Simulation summary

Calculations on NiIrNa2 (R3m, No. 160) with r2SCAN+D3(BJ) yield a lowest optical phonon at the zone centre (negative if imaginary) of 141.0 cm⁻¹. With LDA, we obtain for LiCsSe (P4/nmm, No. 129) a lowest optical phonon at the zone centre (negative if imaginary) of 58.31 cm⁻¹. With r2SCAN, we obtain for Sc4N2SbTe (P-6m2, No. 187) a formation energy of -1.47 eV/atom. With PBEsol, we obtain for GaCsSbH (P3m1, No. 156) a hole mass (harmonic mean over directions) of 0.102 m_e, a shear modulus (Hill average) of 16.81 GPa, a Young's modulus (Hill average) of 41.84 GPa, an elastic constant C11 of 66.55 GPa and an elastic constant C12 of 19.00 GPa. Calculations on CdGeTeO6 (P312, No. 149) with r2SCAN+rVV10 yield a mean electron effective mass of 0.28 m_e. Calculations on Cu4NiCo (P2/m, No. 10) with PBEsol yield a volume of 11.0 Å³/atom. With HSE06+D3, we obtain for TeSe2 (C2, No. 5) (+0.8% uniaxial strain along [010]) a calculated smallest direct gap of 1.823 eV. Calculations on ordered Ba2Si0.5Ge0.5 (R-3m, No. 166) with r2SCAN yield a volume of 42.7 Å³/atom.